Relaxed structures from a DFT study of the reaction Sc(MeCp)3* → Sc(cyclo[C(CH2)CHCHCHCH])(MeCp)2* + H* on Al/Sc-terminated Al3Sc(111) precovered with 2.0 (MeCp) per nm²

They can include metastable forms and reference structures, such as a clean host or a free molecule. Learned potentials proposed many of the starting structures, and made any amorphous part.

A slab (Al84C24H28Sc28), relaxed in rev-vdW-DF2 with the first 56 atoms held:
164
Lattice="15.3199 0 0 -7.66 13.2674 0 0 0 30" pbc="T T F"
Sc 0 0 6
Al 7.66 0 6
Al 2.736 0.948 6
Al 10.396 0.948 6
Sc 5.471 1.895 6
Al 13.131 1.895 6
Al 0.547 2.843 6
Al 8.207 2.843 6
Al 3.283 3.791 6
Sc 10.943 3.791 6
Al -1.641 4.738 6
Al 6.019 4.738 6
Sc 1.094 5.686 6
Al 8.754 5.686 6
Al -3.83 6.634 6
Al 3.83 6.634 6
Al -1.094 7.581 6
Sc 6.566 7.581 6
Al 1.641 8.529 6
Al 9.301 8.529 6
Sc -3.283 9.477 6
Al 4.377 9.477 6
Al -0.547 10.424 6
Al 7.113 10.424 6
Al -5.471 11.372 6
Sc 2.189 11.372 6
Al -2.736 12.32 6
Al 4.924 12.32 6
Al 6.019 0.316 8.364
Al 13.678 0.316 8.364
Al 1.094 1.264 8.364
Sc 8.754 1.264 8.364
Al 3.83 2.211 8.364
Al 11.49 2.211 8.364
Sc -1.094 3.159 8.364
Al 6.566 3.159 8.364
Al 1.641 4.107 8.364
Al 9.301 4.107 8.364
Sc 4.377 5.054 8.364
Al 12.037 5.054 8.364
Al -0.547 6.002 8.364
Al 7.113 6.002 8.364
Al 2.189 6.95 8.364
Sc 9.848 6.95 8.364
Al -2.736 7.897 8.364
Al 4.924 7.897 8.364
Sc 0 8.845 8.364
Al 7.66 8.845 8.364
Al -4.924 9.793 8.364
Al 2.736 9.793 8.364
Al -2.189 10.74 8.364
Sc 5.471 10.74 8.364
Al 0.547 11.688 8.364
Al 8.207 11.688 8.364
Sc -4.377 12.636 8.364
Al 3.283 12.636 8.364
Sc 12.043 0.635 10.734
Sc 2.205 2.539 10.709
Al 4.927 3.514 10.746
Al 12.627 3.471 10.748
Sc 7.665 4.417 10.714
Al 10.379 5.403 10.745
Sc -2.192 6.316 10.722
Sc 3.281 8.225 10.714
Sc 8.755 10.107 10.71
Al 3.875 11.05 10.75
Sc -1.095 12.016 10.718
Al 4.339 0.593 10.771
Al -0.534 1.565 10.807
Al 7.153 1.576 10.761
Al 9.827 2.499 10.768
Al 0.014 4.442 10.825
Al 2.738 5.382 10.829
Al 5.487 6.329 10.818
Al 0.566 7.247 10.795
Al 8.196 7.261 10.82
Al -4.349 8.234 10.801
Al 6.022 9.138 10.818
Al -1.644 9.175 10.824
Al 1.064 10.088 10.752
Al -3.83 11.056 10.842
Al 6.582 12.027 10.811
Al -6.028 12.961 10.846
Al 1.633 12.992 10.766
Sc 5.488 1.894 13.038
Al 0.49 2.841 13.046
Sc 10.937 3.785 13.039
Al -1.007 7.623 13.045
Al 9.368 8.477 13.032
Al 7.055 10.451 13.046
Sc 2.187 11.386 13.038
Al 13.106 1.998 13.124
Al 3.381 3.776 13.117
Al 5.986 4.697 13.14
Al 8.831 5.663 13.145
Al 3.892 6.596 13.095
Al 11.434 6.576 13.124
Al 1.613 8.598 13.134
Al -0.47 10.431 13.142
Al 4.861 12.241 13.114
Al 2.768 0.946 13.195
Al -1.676 4.7 13.165
Al 4.365 9.525 13.169
Al -5.461 11.434 13.152
Al -2.767 12.385 13.152
Al 7.679 0.025 13.268
Al 10.385 0.955 13.294
Al 8.215 2.829 13.281
Sc 1.124 5.7 13.618
Sc 6.61 7.565 13.646
Sc -3.246 9.479 13.623
Sc 15.243 0.025 13.673
C 13.887 0.697 15.711
H 12.949 1.251 15.69
H 1.932 3.406 15.698
C 1.575 4.434 15.722
H -2.651 7.062 15.676
C -2.872 8.127 15.704
C 7.659 8.462 15.736
H 8.434 9.223 15.696
C 0.225 4.869 15.816
C 2.407 5.583 15.817
C 7.865 7.055 15.82
H 2.852 8.501 15.799
C -4.169 8.687 15.828
H -0.851 9.103 15.824
C -1.934 9.196 15.79
H 5.52 11.846 15.754
C 6.35 12.549 15.755
C -0.136 1.245 15.916
H -0.663 4.242 15.861
H 3.492 5.556 15.876
H 8.824 6.541 15.864
H 10.233 8.118 15.898
C 6.266 8.701 15.86
H 5.782 9.672 15.915
H 0.092 2.298 16.041
C 0.237 6.279 15.96
C 6.609 6.421 16.006
C 1.584 6.732 15.985
C 5.621 7.446 16
C -4.03 10.091 15.976
C -2.642 10.413 15.979
H -0.99 11.805 16.019
C 7.72 12.236 15.97
H -4.766 12.943 16.028
C 0.788 0.186 16.099
H 7.233 4.352 16.069
H 5.471 4.566 16.074
H -0.63 6.901 16.149
H 8.121 11.241 16.145
H -2.583 12.586 16.068
H 4.565 7.304 16.199
H -4.838 10.791 16.172
C 6.418 4.997 16.432
C 2.029 8.099 16.412
H 1.207 8.826 16.354
C -2.016 11.706 16.405
H 2.565 1.359 16.457
C 2.2 0.329 16.575
H 6.412 4.939 17.535
H 2.375 8.073 17.46
H -1.963 11.748 17.507
H 2.268 0.072 17.647
